First-principles data

compound & space group & case & theory & remark & result & experiment \\
\hline
MoCrF$_{6}$ & No. 148 & neutral molybdenum-on-chromium antisite, 32-atom simulation cell & GAM & doubtful & calculated width of the largest electronic gap close to E$_{F}$ 0.978 eV & - \\
AlIrLa & No. 189 & aluminum-site gallium, Ga doping level: 11.1% & PBEsol & - & density of electronic states g(E) within roughly 0.4 eV on either side of the Fermi level 0.694 states/eV per atom & - \\
Pd$_{2}$Pt$_{3}$Fe$_{5}$ & No. 123 & - & r2SCAN & - & K$_{0}$ 200 GPa & - \\
Sn$_{2}$Mg$_{5}$ & No. 72 & (110) facet, thickness t = 13.1 Å & PBEsol & - & density of electronic states g(E) within roughly 0.2 eV on either side of the Fermi level 0.359 states/eV per atom & - \\
PtIr$_{2}$ & No. 63 & platinum-site nickel, on 1 of 12 sublattice sites & r2SCAN & - & unit-cell edge length a 3.854 Å; cell parameter along the b axis 11.64 Å; cell parameter along the c axis 3.864 Å; average bond length at the dopant site (12 nearest neighbors) 2.705 Å; lattice volume change on a per-atom basis -0.780 % & - \\
Sn$_{3}$GaMg$_{4}$ & No. 123 & - & r2SCAN & - & unit-cell edge length a 3.245 Å; cell parameter along the c axis 16.95 Å & - \\
Cu$_{3}$AsSe$_{4}$ & No. 31 & (110) facet, thickness t = 10.1 Å & GAM & - & calculated band gap 0.00 eV & bulk Cu3AsSe4 (I-42m): band gap 0.88 eV (298 K) \\
AgY$_{3}$Ca$_{3}$S$_{8}$ & No. 166 & - & LDA & - & calculated E$_{LUMO}$ − E$_{HOMO}$ 0.058 eV & - \\
Al$_{4}$Co$_{5}$Ta & No. 123 & - & PBEsol+SOC & - & density of electronic states g(E) within roughly 0.2 eV on either side of the Fermi level 0.406 states/eV per atom & - \\
SrLaCa2Au4Ga4 & C2/m & - & BLYP & - & density of electronic states g(E) within roughly 0.4 eV on either side of the Fermi level 0.602 states/eV per atom & - \\
CaPd4In2 & - & (100) film, about 12 Å thick (on the ordered crystal's own axes), with Mg for the outermost Ca & HSE06 & - & vacuum work function 4.16 eV & - \\
SnPdSe$_{3}$ & No. 12 & palladium-site gallium, on 1 of 6 sublattice sites & PBEsol & doubtful & M$_{tot}$ per cell 0.215 μB; largest atomic spin magnetic moment 0.073 μB & - \\
CdCa$_{2}$Sb$_{2}$ & No. 36 & - & BEEF-vdW & doubtful: it includes the strain energy of another functional's geometry & heat of formation -0.77 eV atom⁻¹ & - \\
Zr2O & Pnnm & - & r2SCAN & - & heat of formation -1.97 eV atom⁻¹ & - \\
ZrPtSSe3 & Cm & sheet, 2 layers & rVV10 & doubtful & electron affinity (EA) 5.02 eV & - \\
ordered Mg$_{0.75}$Zn$_{0.25}$O & No. 15 & neutral oxygen vacancy (next to 4 Mg and 2 Zn), 32 atoms per supercell, pure elements as reference & r2SCAN & - & ΔE$_{f}$ 6.01 eV & - \\
NbCu2 & P63/mmc & (10-10) surface, 12.5 Å film & PBEsol & - & surface energy per unit area 2.18 J/m² & - \\
BiBaBO$_{4}$ & No. 12 & (110) facet, thickness t = 9.5 Å & r2SCAN & - & ionization potential 5.42 eV & - \\
Li2TeO4 & P4122 & - & PBEsol & - & average electronic part of the relative permittivity 3.422; static refractive index n(0) averaged over directions 1.850; birefringence (n$_{e}$ − n$_{o}$) 0.036 & - \\
CaHOAt & C2/m & (010) surface, 10.4 Å film & HSE06 & - & calculated band gap 4.07 eV & - \\
Ba2PtAs2 & C2/m & (010) surface, 8.5 Å film & r2SCAN & - & vacuum work function 2.82 eV & - \\
NiCoRu & No. 25 & (010) facet, thickness t = 8.9 Å & PBEsol & - & magnetization M 0.59 μB/atom & - \\
ordered Mg$_{0.25}$Cd$_{0.25}$Zn$_{0.5}$O & No. 119 & (100) facet, thickness t = 11.1 Å & r2SCAN & - & calculated band gap 1.07 eV & - \\
Hf$_{3}$N & No. 182 & - & mBEEF & - & density of electronic states g(E) within roughly 0.4 eV on either side of the Fermi level 0.500 states/eV per atom & - \\